Computed values

## NaAgGaAlO4 (C2, #5)
HSE06 results
remark: doubtful: it includes the strain energy of another functional's geometry
energy relative to the I-4 order with 100% unlike pairs: -1.452 meV/atom